Calculations on V$_3$S$_5$ (P$\bar{1}$) with r²SCAN yield a shortest V–S bond length of 2.31 Å.
Calculations on C40 TaSi$_2$ (P6$_2$22) with r²SCAN yield an α$_V$/3 at 300 K of 7.2 ×10⁻⁶ K⁻¹, an average linear thermal expansion coefficient between 300 and 1000 K of 7.9 ×10⁻⁶ K⁻¹, a direction-averaged linear thermal expansivity at 300 K from a full quasi-harmonic calculation of 7.4 ×10⁻⁶ K⁻¹, a Grüneisen parameter γ at 300 K of 1.63, a thermal pressure coefficient at 300 K of 4.1 MPa/K and a ΔV$_{ZP}$/V$_{static}$ of 0.46 % of volume. Experimentally, TaSi2 (P6222) has a linear thermal expansion coefficient of 8.8 10⁻⁶/K (298 K).